First-principles data

Crystal	Space group	Case	Method	Remark	Result
monoclinic HfO$_2$	P2$_1$/c	Cu interstitial defect complexed with a Si-for-Hf substitution (Cu$_{\mathrm{i}}$–Si$_{\mathrm{Hf}}$), charge -1, atom: Cu with 5 O at 2.04 to 2.42 Å, 1 Si at 2.16 Å and 3 Hf at 2.73 to 2.80 Å, part of the defect	HSE06 ΔSCF on r²SCAN geometries	such values missed their lab check, which had only other elements	Cu 2p core-level shift with respect to Cu_Hf in the -3 charge state 1.62 eV
decomposition of surface-bound (CH$_3$)$_3$CNH$_2$ to surface-bound CH$_3$C(CH$_2$)(CH$_3$)NH$_2$ and H on Ru(0001) with 5.9 coadsorbed Cl atoms per nm²	-	1.02 nm² cell	RPBE//rev-vdW-DF2	-	energy barrier for the surface reaction from the adsorbed initial state 1.29 eV; ΔE$_{TS}$ relative to the clean surface (gas-phase reference for both) 0.75 eV
reaction Ru(chd)(CO)3* → Ru(CO)3* + chd* on Al-terminated RuAl(100) precovered with 1.2 chd per nm²	-	1.61 nm² cell, chd: 1,3-cyclohexadiene	RPBE//rev-vdW-DF2	a lower path may have been missed; DFT didn't follow the whole path; the reactant is unbound in this method, so this means little	energy barrier for the surface reaction from the adsorbed initial state 0.67 eV
amorphous In-Ga-Zn oxide (In:Ga:Zn = 3:2:1)	-	nearest metal to an H on metal at interstitial H (charge -1)	r2SCAN	such values missed their lab check; a learned potential made the glass; some sites include a lasting rearrangement of the glass; most sites probably have a lower form	magnitude of the strongest ⁷¹Ga NMR quadrupolar coupling C_Q among 9 such Ga sites 29.9 MHz; 1σ spread of the ⁷¹Ga NQCC (C_Q, absolute value) across 9 Ga-occupied sites 5.8 MHz; average absolute C_Q of ⁷¹Ga, 3 sites with 3 O and 1 H neighbours 20.4 MHz; average absolute C_Q of ⁷¹Ga, 4 sites with 4 O and 1 H neighbours 19.7 MHz